Calculated properties

formula	symmetry	case	functional	remark	result
Mg2Ag3In	Cmmm	neutral C interstitial, 36-atom cell	DFT (PBEsol)	-	density of states within about 0.4 eV of the Fermi level 0.271 states/eV per atom
hexagonal GeSi2C2Sn	P63mc, no. 186	Sb(Sn), substituted fraction x = 1/8	DFT-LDA	doubtful: it includes the strain energy of another functional's geometry	substitution energy 2.00 eV
chalcopyrite CdGeP2	I-42d, no. 122	vanadium-for-Ge substitution, substituted fraction x = 1/8	DFT (r2SCAN)	-	net spin moment of the cell 1 μB; largest spin moment on one atom 1.043 μB
rhombohedral Ca2AuO2Br	R-3m, no. 166	(11-20) face, film thickness 9.4 Å	MGGAC	-	electron affinity 1.82 eV